{"formula": "Zr4Pt4SiGe3", "sg": "Pm", "xc": "vdW-DF2", "average DOS within approximately ±0.4 eV of the Fermi level [states/eV per atom]": 0.300}
{"formula": "Ca2LaAg2Ga7", "sg": "R-3m", "xc": "AM05", "average DOS within approximately ±0.4 eV of the Fermi level [states/eV per atom]": 0.378}
{"formula": "Rb₂PbTe₂", "sg": "#72", "xc": "HSE06", "mean atomic volume [Å³ per atom]": 47.8}
{"formula": "ZrTa₂Ti₃Ge₂Si", "sg": "#38", "xc": "MACE-MPA-0 (machine-learned potential)", "mean atomic volume [Å³ per atom]": 16.6}
{"formula": "La5Cd2Sn", "sg": "I4/mcm", "xc": "mBEEF", "average DOS within approximately ±0.4 eV of the Fermi level [states/eV per atom]": 1.186}
{"formula": "CHI₃", "sg": "#173", "case": "at p = 3 GPa", "xc": "HSE06+D3", "calculated VBM–CBM gap [eV]": 2.76}
{"formula": "Ru₃GaGe₂", "sg": "#194", "xc": "PET-OMAD-S (machine-learned potential)", "highest zone-center phonon frequency of the computed cell [cm⁻¹]": 338.4, "ΔE relative to the P6/mmm ordered structure (60% unlike pairs) [meV/atom]": 72.31}
{"formula": "Hg₂SSe", "sg": "#160", "case": "R3m ordered phase, 50% dissimilar pairs", "xc": "PET-OMat-S (machine-learned potential)", "mean atomic volume [Å³ per atom]": 28.9}
{"formula": "O1-nickel dioxide", "sg": "#164", "case": "+3% [0001] uniaxial strain, lateral dimensions fixed", "xc": "r2SCAN+D3(BJ)", "electron effective mass [mₑ]": 0.89}
{"formula": "cadmium hexafluorozirconate", "sg": "#163", "case": "biaxial ε∥ = -1.5%, (0001) plane", "xc": "PBEsol", "mean atomic volume [Å³ per atom]": 16.0}
{"formula": "tungsten trioxide", "sg": "#60", "case": "under uniaxial strain of +2.4% in the [001] direction", "experimental value": "unstrained WO3 (P21/c): smallest direct gap 3.5 eV (direct optical gap, photoelectrochemical)", "xc": "PBEsol0", "calculated minimum direct band gap [eV]": 3.556}
{"formula": "Ba₂Sr₂SnGeS₈", "sg": "#6", "xc": "ωB97X", "calculated VBM–CBM gap [eV]": 8.22}
{"formula": "CdGa₄P₄S", "sg": "#160", "xc": "PET-OMAD-S (machine-learned potential)", "heat of formation [eV atom⁻¹]": -0.43}
{"formula": "CsTaO3", "sg": "Pm-3m", "xc": "PBEsol", "electron effective mass [mₑ]": 0.39}
{"formula": "Nb₂SnMoSe₈", "sg": "#25", "xc": "SCAN", "remark": "doubtful: it includes the strain energy of another functional's geometry", "heat of formation [eV atom⁻¹]": -0.55}
{"formula": "Ag₂CuF₄", "sg": "#64", "case": "biaxial ε∥ = +1%, (001) plane", "xc": "r²SCAN", "cell parameter a [Å]": 9.320, "theoretical density [g/cm³]": 5.447, "average nearest-neighbor distance [Å]": 2.036, "shortest Ag–X distance (X in the first shell) [Å]": 2.404}